DFT results

amorphous InGaZnO4 (cooled at 270 K/ps), Zn atom (bonded to 3 O; to 4 O without the defect; 2.18 Å from the defect) at an O vacancy holding two H (charge +2; as one H on metal and a hydroxyl; the missing O was bonded to 2 In, 1 Ga and 1 Zn; nearest metals Ga at 1.7 Å, Zn at 2.2 Å, In at 2.3 Å, In at 2.3 Å and In at 3.7 Å) by r2SCAN (remark: such values missed their lab check; a learned potential made the glass) -> nuclear quadrupole coupling constant C_Q of ⁶⁷Zn 46.7 MHz, asymmetry parameter η of the electric field gradient tensor 0.39